Calculated properties

C₂Li₄LuO₄Sc₃ (C2/m, no. 12) | DFT (r2SCAN) (remark: without LO-TO splitting) | highest phonon wavenumber at q = 0 (without LO–TO splitting) 705 cm⁻¹
bismuth sesquioxide (Bi₂O₃) (Fd-3m, no. 227) | DFT (r2SCAN) (remark: without LO-TO splitting) | highest phonon wavenumber at q = 0 (without LO–TO splitting) 640 cm⁻¹
B₂CsO₆Ta (Pmn2₁, no. 31) | DFT (r2SCAN) (remark: without LO-TO splitting) | highest phonon wavenumber at q = 0 (without LO–TO splitting) 1532 cm⁻¹
O₆Pb₃W (R3, no. 146) | hybrid DFT (HSE06) (remark: without LO-TO splitting) | highest phonon wavenumber at q = 0 (without LO–TO splitting) 827 cm⁻¹